DFT results

VMoP2 (P3m1) by GGA-PBE => cell volume per atom 14.0 Å³ per atom